Simulation summary

rVV10 predicts that AgYSe2 (R-3m) (in the unit cell of ScAgSe2) has a calculated minimum direct band gap of 1.777 eV.

PBE0 gives SnNb2O6 (C2/c) (+1.5% biaxial strain in the (001) plane) a calculated minimum direct band gap of 3.412 eV.